At the DFT (LDA) level, Ga<sub>3</sub>Ti<sub>2</sub>Hf<sub>3</sub> (space group No. 193) shows a lattice constant a of 7.735 Å and a lattice constant c of 5.309 Å. At the DFT (PBE) level, AuPd (space group No. 166) shows a lattice constant a of 2.874 Å, a lattice constant c of 13.91 Å, a density of 15.19 g/cm³, a mean distance to the nearest neighbour of 2.851 Å and a shortest distance between two atoms of 2.851 Å.